Crystal	Case	Theory	Remark	Common logarithm of k_des in s⁻¹ for the volatile product at 400 °C
amorphous SiO2 with 4.1 OH per nm²	reaction [C2H3O2]* + MoOCl4 → Cl* + [C2H3O2]MoOCl3 at a full inhibitor layer of acetic acid (bound by AcOH + OH* → C2H3O2* + H2O; 3.4 per nm²), 1.45 nm² cell, gas at 10 Pa	transition-state theory on optB88-vdW//r²SCAN+rVV10	not checked against measurements; one patch of a glass that a learned potential made; the slab has a lower form; with estimated vibrations	13.1